Computed values

r²SCAN gives an O atom (bonded to 2 Ga and 2 Zn; to 2 Ga and 1 Zn without the defect; 3.73 Å from the defect) at an O vacancy (charge +2; the missing O was bonded to 1 Ga and 3 Zn; nearest metals Ga at 2.1 Å, Zn at 2.7 Å, Zn at 2.8 Å, Zn at 2.9 Å and Ga at 3.2 Å) in amorphous gallium zinc oxide with an atomic Ga:Zn ratio of 1:1 (remark: such values missed their lab check; a learned potential made the glass; includes a lasting rearrangement of the glass) a ¹⁷O quadrupole coupling constant (C_Q) of -2.70 MHz and an EFG tensor asymmetry of 0.37.

r²SCAN predicts that an O atom (bonded to 1 In and 3 Zn; 3.49 Å from the defect) at interstitial H (charge +1; as a hydroxyl; nearest metals Zn at 2.4 Å, Zn at 2.6 Å, Ga at 2.6 Å, In at 2.8 Å and Ga at 2.8 Å) in amorphous phase of In-Ga-Zn-O with 1:1:2 cation stoichiometry (remark: such values missed their lab check; a learned potential made the glass) has a ¹⁷O quadrupole coupling constant (C_Q) of 2.36 MHz and an EFG tensor asymmetry of 0.51.

HSE06 on r2SCAN geometries gives an O atom (bonded to 4 In; to 3 In without the defect; 2.66 Å from the defect) at interstitial H (charge -1; as a hydroxyl; nearest metals In at 2.5 Å, In at 2.6 Å, In at 2.6 Å, In at 2.8 Å and In at 2.9 Å) in amorphous indium zinc oxide with an atomic In:Zn ratio of 5:1 (remark: such values missed their lab check; a learned potential made the glass; it may ionize in a larger cell; metals trap two of the electrons, and in HSE06 such forms are almost never as stable as charge +1; the sign means little, as η is near 1) a ¹⁷O quadrupole coupling constant (C_Q) of 1.19 MHz.

HSE06 on r2SCAN geometries gives an O atom (bonded to 1 Ga and 2 Zn; 2.96 Å from the defect) at an O vacancy (charge 0; the missing O was bonded to 1 Ga and 3 Zn; nearest metals Zn at 1.7 Å, Zn at 1.8 Å, Zn at 1.9 Å, Ga at 3.0 Å and Zn at 3.2 Å) in amorphous gallium zinc oxide with an atomic Ga:Zn ratio of 1:2 (remark: such values missed their lab check; a learned potential made the glass; includes a lasting rearrangement of the glass) a ¹⁷O quadrupole coupling constant (C_Q) of 5.23 MHz.

r2SCAN with semicore states gives an O atom (bonded to 2 In, 1 Ga and 1 Zn at 1.87 to 2.45 Å) in amorphous phase of In-Ga-Zn-O with 3:1:1 cation stoichiometry (defect-free quenched configuration #8) (remark: such values missed their lab check; a learned potential made the glass) a ¹⁷O quadrupole coupling constant (C_Q) of -4.15 MHz.

r2SCAN with semicore states predicts that an O atom (bonded to 1 Ga and 2 Zn at 1.81 to 1.93 Å) in amorphous phase of In-Ga-Zn-O with 1:1:4 cation stoichiometry (defect-free quenched configuration #6) (remark: such values missed their lab check; a learned potential made the glass) has a ¹⁷O quadrupole coupling constant (C_Q) of 5.31 MHz.

r²SCAN gives an O atom (bonded to 1 In, 2 Ga and 1 Zn; 3.28 Å from the defect) at an O vacancy (charge 0; the missing O was bonded to 2 In, 1 Ga and 1 Zn; nearest metals Ga at 1.5 Å, In at 2.1 Å, In at 2.6 Å, Zn at 2.9 Å and Zn at 3.0 Å) in amorphous phase of In-Ga-Zn-O with 3:2:1 cation stoichiometry (remark: such values missed their lab check; a learned potential made the glass) a ¹⁷O quadrupole coupling constant (C_Q) of 1.64 MHz and an EFG tensor asymmetry of 0.78.

HSE06 on r2SCAN geometries gives an O atom (bonded to 1 In and 3 Zn; to 2 In and 2 Zn without the defect; 2.61 Å from the defect) at interstitial H (charge -1; as H on metal; nearest metals In at 1.8 Å, Zn at 2.7 Å, In at 2.8 Å, Zn at 2.9 Å and Zn at 2.9 Å) in amorphous indium zinc oxide with an atomic In:Zn ratio of 1:5 (remark: such values missed their lab check; a learned potential made the glass; usually not the lowest form at this charge; includes a lasting rearrangement of the glass) a ¹⁷O quadrupole coupling constant (C_Q) of -3.57 MHz.

r²SCAN gives an O atom (bonded to 1 In and 3 Zn; 3.48 Å from the defect) at interstitial H (charge +1; as a hydroxyl; nearest metals Zn at 2.4 Å, In at 2.5 Å, Zn at 2.5 Å, In at 2.6 Å and Zn at 3.0 Å) in amorphous In-Zn oxide (In:Zn = 1:3) (remark: such values missed their lab check; a learned potential made the glass) a ¹⁷O quadrupole coupling constant (C_Q) of -1.62 MHz and an EFG tensor asymmetry of 0.67.

HSE06 on r2SCAN geometries predicts that an O atom (bonded to 1 In and 2 Ga; 3.17 Å from the defect) at interstitial H (charge -1; as a hydroxyl; nearest metals Ga at 2.5 Å, Ga at 2.6 Å, In at 2.9 Å, In at 3.1 Å and Ga at 3.3 Å) in amorphous indium gallium oxide with an atomic In:Ga ratio of 1:2 (remark: such values missed their lab check; a learned potential made the glass; it may ionize in a larger cell; metals trap two of the electrons, and in HSE06 such forms are almost never as stable as charge +1) has a ¹⁷O quadrupole coupling constant (C_Q) of 5.90 MHz.

LAK on r2SCAN geometries gives an O atom (bonded to 3 In and 1 Zn; 3.13 Å from the defect) at an O vacancy with one H 2.5 Å away (charge -1; as H on metal; the missing O was bonded to 2 In, 1 Ga and 1 Zn; the metals nearest to the vacant site are In at 1.8 Å, In at 1.9 Å, In at 2.7 Å, In at 3.3 Å and Ga at 3.6 Å) in amorphous phase of In-Ga-Zn-O with 5:1:3 cation stoichiometry (remark: such values missed their lab check; a learned potential made the glass; it may ionize in a larger cell; metals trap two of the electrons, and in HSE06 such forms are almost never as stable as charge +1) a ¹⁷O quadrupole coupling constant (C_Q) of 2.14 MHz.

HSE06 on r2SCAN geometries predicts that an O atom (bonded to 3 In and 1 Zn; 4.00 Å from the defect) at an O vacancy holding two H (charge 0; as two H on metals; the missing O was bonded to 3 In and 1 Ga; nearest metals Ga at 1.8 Å, In at 2.3 Å, In at 2.4 Å, In at 2.5 Å and In at 3.6 Å) in amorphous phase of In-Ga-Zn-O with 10:1:1 cation stoichiometry (remark: such values missed their lab check; a learned potential made the glass; includes a lasting rearrangement of the glass; the sign means little, as η is near 1) has a ¹⁷O quadrupole coupling constant (C_Q) of 1.89 MHz.

HSE06 on r2SCAN geometries gives an O atom (bonded to 2 In and 2 Zn; 2.73 Å from the defect) at interstitial H (charge -1; as H on metal; nearest metals In at 1.8 Å, Ga at 2.2 Å, Ga at 2.5 Å, Ga at 2.7 Å and In at 2.8 Å) in amorphous In-Ga-Zn oxide (In:Ga:Zn = 1:4:1) (remark: such values missed their lab check; a learned potential made the glass; usually not the lowest form at this charge; includes a lasting rearrangement of the glass) a ¹⁷O quadrupole coupling constant (C_Q) of 2.16 MHz.

HSE06 on r2SCAN geometries predicts that an O atom (bonded to 1 In, 1 Ga and 1 Zn; 3.17 Å from the defect) at an O vacancy (charge 0; the missing O was bonded to 2 In and 2 Ga; nearest metals Ga at 1.7 Å, In at 1.9 Å, Ga at 2.6 Å, In at 2.7 Å and Ga at 3.6 Å) in amorphous phase of In-Ga-Zn-O with 2:3:1 cation stoichiometry (remark: such values missed their lab check; a learned potential made the glass) has a ¹⁷O quadrupole coupling constant (C_Q) of 5.84 MHz.

LAK on r2SCAN geometries predicts that an O atom (bonded to 2 Ga and 1 Zn; 3.18 Å from the defect) at interstitial H (charge -1; as a hydroxyl; nearest metals Ga at 2.4 Å, Zn at 2.5 Å, Ga at 2.7 Å, Zn at 2.8 Å and Ga at 2.9 Å) in amorphous Ga-Zn oxide (Ga:Zn = 2:1) (remark: such values missed their lab check; a learned potential made the glass; metals trap two of the electrons; includes a lasting rearrangement of the glass; the sign means little, as η is near 1) has a ¹⁷O quadrupole coupling constant (C_Q) of 4.77 MHz.

LAK on r2SCAN geometries gives an O atom (bonded to 4 Zn at 1.90 to 2.14 Å) in amorphous In-Ga-Zn oxide (In:Ga:Zn = 2:1:3) (defect-free, quenched sample 5) (remark: such values missed their lab check; a learned potential made the glass) a ¹⁷O quadrupole coupling constant (C_Q) of -2.65 MHz.